Calculated properties

Within PET-OMAD-S (machine-learned potential), ZrTi3N4 (zirconium titanium nitride) (Pm-3m) is found to have a formation energy from the elements of -1.9 eV per atom.